First-principles data

1. second transition state for Si–O bond cleavage in Si(OSiH$_{3}$)$_{2}$(OH)-OH (SiO$_{2}$ cluster model) by HF in aqueous solution, 3 further explicit waters, etchant at 1 mol/L, associative path; at this point: 3 H transfers: ωB97M-V/SMD//B3LYP-D4 Si-O Wiberg bond order (bond to the leaving group) 0.65, intrinsic atomic orbital charge on the central Si 1.90 e, intrinsic atomic orbital charge on the leaving O -0.85 e
2. fourth intermediate in the aqueous cleavage of the Si-O bond of Si(OH)F2-OSi(OH)3 (a cluster model of SiO2) by two HF, 3 further explicit waters, etchant at 1 mol/L, its parts already together, associative path; at this point: adduct: ωB97M-V/SMD//B3LYP-D4 Si-O Wiberg bond order (bond to the leaving group) 0.38, intrinsic atomic orbital charge on the central Si 2.00 e, intrinsic atomic orbital charge on the leaving O -0.86 e
3. 1st intermediate of aq. Si-O cleavage by H$_{3}$PO$_{4}$ (Si(OH)$_{3}$-OSi(OSiH$_{3}$)$_{3}$, cluster model for SiO$_{2}$), 3 further explicit waters, etchant at 1 mol/L, associative path; at this point: adduct: ωB97M-V/SMD//B3LYP-D4 Si-O Wiberg bond order (bond to the leaving group) 0.62, intrinsic atomic orbital charge on the central Si 1.88 e, intrinsic atomic orbital charge on the leaving O -1.01 e
4. second transition state for Si–O bond cleavage in SiH(GeH$_{3}$)$_{2}$-OH (SiGe cluster model) by HF in aqueous solution, 3 further explicit waters, etchant at 1 mol/L, associative path; at this point: Si-O breaks and 2 H transfers: ωB97M-V/SMD//B3LYP-D4 Si-O Wiberg bond order (bond to the leaving group) 0.44, intrinsic atomic orbital charge on the central Si 0.86 e, intrinsic atomic orbital charge on the leaving O -0.85 e